Formula & Space group & Case & Method & Remark & Result \\
\hline
ScZr4N (100) surface & C2/c, no. 15 & - & RPBE & - & H adsorption energy (RPBE) -1.072 eV \\
Ta2Mo3 & I4/mmm, no. 139 & - & RPBE & - & H adsorption energy (RPBE) -0.72 eV \\
NiCu3 (111) surface & Pm-3m, no. 221 & - & RPBE & - & H adsorption energy (RPBE) -0.336 eV; RPBE adsorption energy of CO -1.49 eV; ΔE_H* − ΔE_CO* from RPBE 1.15 eV \\
Ba3O (001) surface & Cmme, no. 67 & - & RPBE & - & H adsorption energy (RPBE) -0.38 eV \\
Hf5Ge2Si2 (010) surface & Pnma, no. 62 & - & RPBE & - & H adsorption energy (RPBE) -0.84 eV; RPBE adsorption energy of OH -1.71 eV; ΔE_H* − ΔE_OH* from RPBE 0.87 eV \\
Pr2Ni12Si7 (10-10) surface & P-6, no. 174 & - & RPBE & - & H adsorption energy (RPBE) -0.42 eV; S adsorption energy (RPBE) -2.00 eV; ΔE_H* − ΔE_S* (RPBE) 1.58 eV \\
SrCd2 (011) surface & Imma, no. 74 & - & RPBE & relaxed again to a volume 9% larger than its try's & H adsorption energy (RPBE) 0.02 eV \\
perovskite Ti3AlC (100) surface & - & - & RPBE & - & H adsorption energy (RPBE) -0.71 eV; RPBE adsorption energy of OH -1.788 eV; ΔE_H* − ΔE_OH* from RPBE 1.08 eV \\
Sr3CoN3 (0001) surface & P6_3/m, no. 176 & - & RPBE & - & H adsorption energy (RPBE) -0.63 eV; Cl adsorption energy (RPBE) -2.78 eV; ΔE_H* − ΔE_Cl* (RPBE) 2.15 eV \\
Pd2PbBi & Cmc21 & (001) surface, slab: large & RPBE & - & H adsorption energy (RPBE) 0.08 eV; RPBE adsorption energy of CO -0.56 eV; ΔE_H* − ΔE_CO* from RPBE 0.64 eV \\
MgZr3Ni8 (0001) surface & R3m, no. 160 & - & RPBE & - & H adsorption energy (RPBE) -0.61 eV; S adsorption energy (RPBE) -2.32 eV; ΔE_H* − ΔE_S* (RPBE) 1.71 eV \\
bcc Ta (110) surface & - & - & RPBE & - & H adsorption energy (RPBE) -0.86 eV; N adsorption energy (RPBE) -2.32 eV; ΔE_H* − ΔE_N* (RPBE) 1.464 eV \\